Simulation summary

r2SCAN meta-GGA run on OsAl (#221), Zr diffusion by exchange with a vacancy, on the Al sublattice, in a pair with one Al vacancy (remark: in the lowest pair an atom of Os has filled the Al vacancy and left its own site empty) finished: net atomic charge of Zr from Bader analysis, lowest-energy state = 1.64 e, magnetic moment of Zr in the lowest-energy state = 0 Bohr magnetons, defect-induced volume change upon relaxation, lowest-energy state = 7.0 Å³, closest Zr-Os contact in the lowest-energy structure = 2.67 Å, closest Zr-Al contact in the lowest-energy structure = 2.95 Å
r2SCAN meta-GGA run on AuAl2 (#225), Zr diffusion by exchange with a vacancy, on the Al sublattice, in a pair with one Al vacancy finished: net Bader charge of the Zr atom in the transition state = 1.50 e, μ(Zr) at the transition state = 0 Bohr magnetons, transition-state relaxation volume = 5.3 Å³, d_min(Zr-Al) at the TS = 2.78 Å, d_min(Zr-Au) at the TS = 2.83 Å
r2SCAN on r2SCAN+rVV10 geometries run on clean (-111) face of ZrO2 in the monoclinic phase, surface Zr atom (bonded to 6 O, and to O of the adsorbate; 1.4 Å below the adsorbate-free surface's top heavy atom; one of 3 alike) beside intact adsorbed W(CO)6, adsorption density 0.75 nm⁻² (remark: less sure, as electrons probably drifted into a level that the hole pulls down) finished: Q_Bader of Zr (final state, incl. core-hole charge) = 2.67 e
r2SCAN meta-GGA run on zircon-type ZrSiO4, (Al_Si + H_i) complex, q = 0 finished: net Bader charge of one zirconium atom located 2.7 Å from the centre of the defect = 2.74 e, net Bader charge of one oxygen atom located 2.9 Å from the centre of the defect = -1.49 e, net Bader charge of one silicon atom located 2.9 Å from the centre of the defect = 3.18 e, net Bader charge of one zirconium atom located 3.1 Å from the centre of the defect = 2.73 e, O Bader charge averaged over 2 atoms located 3.4 Å from the center of the defect = -1.49 e, net Bader charge of one zirconium atom located 3.6 Å from the centre of the defect = 2.75 e